Computed values

compound; space group; system; functional; remark; ⁹¹Zr isotropic hyperfine coupling constant [MHz]
m-ZrO2; -; Y(Zr)-H(i) pair, charge -1, spin 1/2, about C1 symmetry, nucleus: Zr with 7 O at 2.08 to 2.26 Å, 3.24 Å from the atom with the most spin; r2SCAN on HSE06 geometries; "hardly checked against measurements for such a metal; this charge is never the stable one; much of the isotropic part may be the PAW potential's error; the isotropic part is numerically unsure by about 3 MHz; the orbital term is left out, and may be large; the isotropic part lacks core polarization; in a test radical the isotropic part was over 25% off the all-electron value"; 26.2
HfZrO4; Pc; F on O's site next to W on Hf's site, polar orthorhombic phase, Hf and Zr in alternate (001) planes, charge 0, spin 3/2, on the O site with 2 Hf and 1 Zr at a mean 2.11 Å, about C1 symmetry, nucleus: Zr with 7 O at 2.04 to 2.25 Å, 3.35 Å from the atom with the most spin; DD-PBE0 on HSE06 geometries; "hardly checked against measurements for such a metal; the isotropic part is numerically unsure by about 3 MHz; the isotropic part lacks core polarization"; -6.40